{"compound": "wurtzite AlN", "space_group": "P63mc", "system": "B on Al's site next to Si on Al's site, charge -1, C1 symmetry, local vibrational mode: the highest of 4, mainly a stretch of N-Si", "method": "DFT-r2SCAN", "modal KE fraction (N neighbour, 1.69 Å from defect Si)": 0.69, "fraction of the mode's kinetic energy localized on the defect's Si atom": 0.21, "angle of the mode eigenvector to the crystallographic c axis at the defect's silicon atom [°]": 68}